Computed values

At the Buckingham (force field) level, anatase titanium dioxide (biaxially strained by -3% in the (110) plane, cell otherwise fixed) shows a lowest optical phonon at the zone centre (negative if imaginary) of 214.5 cm⁻¹. At the MACE-MPA-0 (machine-learned potential) level, La2CdS4 [Fd-3m] shows a lowest optical phonon at the zone centre (negative if imaginary) of 22.81 cm⁻¹. According to PBEsol, HfTaC2 [P4/mmm] has a lowest optical phonon at the zone centre (negative if imaginary) of 162.5 cm⁻¹. According to LDA, zinc-blende InP [F-43m] (-1% biaxial strain in the (001) plane) has a lowest optical phonon at the zone centre (negative if imaginary) of 309.6 cm⁻¹. According to PBE, YIn2N3 [Immm] has a lowest optical phonon at the zone centre (negative if imaginary) of 116.9 cm⁻¹. According to PBE+D3(BJ), 6H-cadmium iodide [P-3m1] (+1.5% equibiaxial strain in (0001)) has a lowest optical phonon at the zone centre (negative if imaginary) of 13.38 cm⁻¹. According to GFN1-xTB (tight binding), zincblende Si0.5Sn0.5 (uniaxial strain ∥ [111]: +2%) has a lowest optical phonon at the zone centre (negative if imaginary) of 354.8 cm⁻¹. At the PET-OMAD-S (machine-learned potential) level, Mg3Hg2ZnSe6 [P3m1] shows a lowest optical phonon at the zone centre (negative if imaginary) of 15.11 cm⁻¹. According to PET-MAD-S 1.6 (machine-learned potential), YSc2InN4 [I4/mmm] (uniaxial strain ∥ [100]: +2.25%) has a lowest optical phonon at the zone centre (negative if imaginary) of 117.2 cm⁻¹. According to MACE-MPA-0+D3(BJ) (machine-learned potential), BiSb3Se6 [Cm] has a lowest optical phonon at the zone centre (negative if imaginary) of 46.88 cm⁻¹. According to MACE-MPA-0 (machine-learned potential), MnAl2B6 [C2/m] has a lowest optical phonon at the zone centre (negative if imaginary) of 134.2 cm⁻¹. According to PBE, GaAlAsSb [R3m] has a lowest optical phonon at the zone centre (negative if imaginary) of 47.61 cm⁻¹. According to LDA, WNb2 [P-3m1] has a lowest optical phonon at the zone centre (negative if imaginary) of 149.3 cm⁻¹. At the Stillinger-Weber (force field) level, Cd3Hg5S8 [P3m1] shows a lowest optical phonon at the zone centre (negative if imaginary) of 24.07 cm⁻¹. At the SevenNet-l3i5 (machine-learned potential) level, CoPd2Si6 [P-3m1] (remark: doubtful: it relaxed to a cell whose proportions differ from the given one's by over 8%) shows a lowest optical phonon at the zone centre (negative if imaginary) of 46.17 cm⁻¹. At the GFN1-xTB (tight binding) level, 2H-silicon carbide [P63mc] (uniaxial strain ∥ [11-20]: -1%) shows a lowest optical phonon at the zone centre (negative if imaginary) of 233.1 cm⁻¹.